First-principles data

With optB86b-vdW, we obtain for lead substituting for zirconium (Pb_Zr) in LaZrN2 (R-3m) (on 1 of 7 sublattice sites) (remark: doubtful: it includes the strain energy of another functional's geometry) an energy of substitution of 5.91 eV.
With PBEsol, we obtain for fluorine substituting for oxygen (F_O) (4-fold site) in KNaGdTaO5 (P4/nmm) (on 1 of 20 sublattice sites) an energy of substitution of 0.72 eV.
Calculations on gold substituting for cadmium (Au_Cd) in chalcopyrite cadmium tin phosphide (I-42d) (on 1 of 8 sublattice sites) with SOGGA11 (remark: doubtful: it includes the strain energy of another functional's geometry) yield an energy of substitution of 0.99 eV.
Calculations on cadmium substituting for tantalum (Cd_Ta) (4-fold site) in Ta5Si3 (pentatantalum trisilicide) (Fmmm) (on 1 of 20 sublattice sites) with PET-OMat-S (machine-learned potential) yield an energy of substitution of 3.09 eV.
Calculations on tin substituting for zirconium (Sn_Zr) in ZrTi2TaN4 (P2/m) (on 1 of 4 sublattice sites) with PBEsol yield an energy of substitution of 6.43 eV.
With r2SCAN+SOC, we obtain for sulfur substituting for arsenic (S_As) (site 4 of 5) in In7GaAs5Sb3 (Pm) (on 1 of 10 sublattice sites) (remark: doubtful: it includes the strain energy of another functional's geometry) an energy of substitution of 0.04 eV.
Calculations on phosphorus substituting for arsenic (P_As) (5-fold site) in LaAs5 (P2_1/m) (on 1 of 30 sublattice sites) with HSE06 (remark: doubtful: it includes the strain energy of another functional's geometry) yield an energy of substitution of 0.12 eV.
With r2SCAN+rVV10, we obtain for nickel substituting for copper (Ni_Cu) in BaCuSn (P6_3/mmc) (on 1 of 8 sublattice sites) an energy of substitution of 0.34 eV.
Calculations on beryllium substituting for boron (Be_B) (site 3 of 4) in Ga2B4As3Sb3 (P3m1) (on 1 of 12 sublattice sites) with SCAN (remark: doubtful: it includes the strain energy of another functional's geometry) yield an energy of substitution of -0.23 eV.
With r2SCAN, we obtain for tin substituting for antimony (Sn_Sb) (site 1 of 4) in In3Ga2PSb4 (Imm2) (on 1 of 12 sublattice sites) an energy of substitution of 0.85 eV.
With PET-OMat-S (machine-learned potential), we obtain for iodine substituting for tellurium (I_Te) in Nb3Te2 (I4/mmm) (on 1 of 10 sublattice sites) (remark: doubtful: it includes the strain energy of another functional's geometry) an energy of substitution of 0.80 eV.
With MACE-MPA-0 (machine-learned potential), we obtain for Te substituting for I in a sheet of Ca2MnI6 (1 in 24) an energy of substitution of 1.33 eV.